{"compound": "diamond cubic Si", "space_group": "Fd-3m", "system": "Al on Si's site next to Te on Si's site, charge 0, spin 1/2, about C3v symmetry, nucleus: Si with 4 Si at 2.36 Å, 4.49 Å from the atom with the most spin, mean of 3 alike", "method": "HSE06 hybrid DFT", "remark": "the cell is far too small for this state; the isotropic part lacks core polarization", "eigenvalue of A(²⁹Si) closest to zero [MHz]": -21.0, "²⁹Si principal hyperfine coupling constant (intermediate in magnitude) [MHz]": -21.2, "²⁹Si A-tensor eigenvalue of greatest magnitude [MHz]": -21.3}
{"compound": "the aqueous equilibrium [TeO(C2O4)(OH)3]⁻ + C2H2O4 ⇌ [TeO(C2HO4)2(OH)3]⁻", "system": "ligand, in any protonation state: oxalate", "method": "ωB97M-V/SMD//B3LYP-D4 with no outer waters", "remark": "not checked against measurements, and ωB97M-V/SMD's mean absolute error on binding constants is 9.3 log units", "base-10 logarithm of the equilibrium constant at 25 °C": -8.5, "ΔrG⦵(25 °C) [kJ/mol]": 48.8}
{"compound": "zinc-blende GaP", "space_group": "F-43m", "system": "As on Ga's site, net spin 1 μB at charge +1 and 0 μB at charge 0", "method": "HSE06 hybrid DFT", "remark": "such energies were too low in their lab check", "vertical PL energy, conduction band electron captured by the defect at q = +1 [eV]": 0.90, "vertical optical ionization energy, electron to the conduction band, initial charge state 0 [eV]": 1.26, "vertical emission energy for radiative hole capture at charge state 0 [eV]": 1.00, "vertical absorption energy for exciting a valence band electron to the defect at charge +1 [eV]": 1.36}
{"compound": "cubic gallium arsenide", "system": "As_Ga-Be_Ga pair, charge 0, spin 1/2, about Cs symmetry, nucleus: Ga with 4 As at 2.45 to 2.46 Å, 14.16 Å from the atom with the most spin", "method": "DD-PBE0 on HSE06 geometries", "atomic spin population (Voronoi partitioning) [electrons]": 0.005}
{"compound": "hydroxyl-covered wurtzite-type ZnO(0001) bearing 5.6 bridge-bonded OH groups per square nanometer", "system": "Si atom (bonded to 3 H and N, and to O of the surface; one of 2 alike) of intact adsorbed trisilylamine, adsorbed at an areal density of 0.92/nm²", "method": "PBEsol ΔSCF on r²SCAN+rVV10 geometries", "remark": "not checked against measurements; the slab has an unscreened polarization field; at best metastable, as a reacted form is lower; a bond of the surface opens", "shift in Si 2p3/2 binding energy from that of Si bonded to 3 H and N in SiH3(NSi2H6) vapor [eV]": -2.83}
{"compound": "bare α-Al2O3(0001)", "system": "reaction Zr(NEtMe)4 → Zr(NEtMe)3* + NEtMe* (dissociative adsorption), 1.37 nm² surface cell", "method": "r²SCAN+rVV10", "remark": "so low a frequency is only rough", "lower bound on the imaginary barrier frequency ω‡ [cm-1]": 40}
{"compound": "HF-mediated Si–O bond scission in the SiO2 model cluster SiF3-OSi(OH)3 in water", "system": "associative pathway, 4 additional explicit waters, etchant concentration 1 mol/L", "method": "ωB97M-V/C-PCM//B3LYP-D4", "remark": "this method missed its lab check; in ωB97M-V/SMD it lies below a neighboring minimum, so is no barrier from that side", "Gibbs free energy change at 25 °C from the isolated reactants to the third transition state (transfer of hydrogen) [kJ/mol]": 8.8}
{"compound": "4H-silicon carbide", "system": "substitutional vanadium impurity at the Si site neighboring interstitial H, charge-state-specific ground-state geometry", "method": "r2SCAN meta-GGA", "remark": "not checked against measurements", "trace of the relaxation volume tensor for q = +2, EF at the VBM [Å3]": 7.0, "relaxation volume of the defect with charge +2, electron chemical potential at the CBM [Å3]": 7.7, "change in formation energy per unit tensile biaxial strain in the (001) plane for charge state +2 with the Fermi level at the valence band maximum [meV/%]": -269, "dE^f/dε under [100] uniaxial tension, charge state +2, EF = EV [meV/%]": -108}